formula, space group, system, method, remark, energy of substitution [eV]
AgSe2NbO7, Cmcm, "Al_Se, substituted fraction x = 1/8", HSE06+D3(BJ), -, -3.25
SnGe7Se3Te5, Pm, "S substituting for Te (site 2 of 5), 1 in 10", r2SCAN+rVV10, doubtful: it includes the strain energy of another functional's geometry, -0.41
Cu5CoY6, C2/m, "Li_Cu (site 2 of 3), substituted fraction x = 1/10", PET-OMat-S (machine-learned potential), -, 0.51
AgPd6Pt, P4/mmm, "Cu_Pt, substituted fraction x = 1/4", DFT-HSE06, -, -0.65
gamma-TiAl, P4/mmm, "Cd substituting for Al, 1 in 16", DFT-PBEsol, doubtful, 0.86
L12 InPt3, Pm-3m, "Zn_Pt, substituted fraction x = 1/24", DFT-HSE06, -, -0.86
niobium tetratelluride, C2/c, "Ca_Nb, substituted fraction x = 1/6", DFT-PBEsol, doubtful, -0.43
GaVMgO4, Imma, "Mn_V, substituted fraction x = 1/4", optPBE-vdW, doubtful: it includes the strain energy of another functional's geometry, 1.66
ordered Ga0.8Al0.2P0.6As0.4, R3m, "Cd_Ga (site 1 of 4), substituted fraction x = 1/16", vdW-DF-cx, doubtful: it includes the strain energy of another functional's geometry, 1.32
Zn2In3AlO8, R-3m, "Pb substituting for In, 1 in 6", PET-OMat-S (machine-learned potential), -, 2.62
ordered Ba0.5Sr0.5PdP, P-3m1, "S_P, substituted fraction x = 1/8", DFT-PBEsol, -, -0.97
SrCsCO3F, Amm2, "K_Sr, substituted fraction x = 1/4", DFT-PBEsol, doubtful: it relaxed to a cell whose proportions differ from the given one's by over 8%, 4.49
ordered CaAuP0.5Sb0.5, P3m1, "Bi_Sb, substituted fraction x = 1/9", vdW-DF-C09, doubtful: it includes the strain energy of another functional's geometry, 0.62
GaTiMg2, P4/mmm, "Mo_Ti, substituted fraction x = 1/8", DFT-PBEsol, -, 0.92
ReTl2Br6, C2/m, "Se_Br (site 1 of 2), substituted fraction x = 1/24", OFR2, not the ground state; doubtful: it includes the strain energy of another functional's geometry, 1.31
MgCrPd6, Pmmm, "Cu substituting for Cr, 1 in 4", MACE-MPA-0 (machine-learned potential), -, 0.14
HfCoSi, Pnma, "Bi substituting for Co, 1 in 8", DFT-r2SCAN, -, 4.35
TaIrSi, Pnma, "Bi at the Ir position, sublattice concentration 1/8", DFT (LDA), doubtful: it includes the strain energy of another functional's geometry, 6.96
NbBiBa2O6, C2/m, "Sb_Bi, substituted fraction x = 1/4", BLYP, doubtful: it includes the strain energy of another functional's geometry, -0.08
La2Pd3TiGe4, C222, "Pt substituting for Pd (5-fold site), 1 in 9", DFT-r2SCAN, -, -0.46
Cr3Si-type trimolybdenum silicide, -, "Mn_Si, substituted fraction x = 1/8", DFT-HSE06, doubtful, 1.84
La2YNi, P4mm, "Fe substituting for Ni, 1 in 8", SevenNet-l3i5 (machine-learned potential), -, 0.64
AlB2-type yttrium diboride, P6/mmm, "Pt_Y, substituted fraction x = 1/18", DFT-PBEsol, doubtful, 1.82
hexagonal GaMn3, -, "W_Ga, substituted fraction x = 1/6", r2SCAN+rVV10, not the ground state; doubtful, 1.39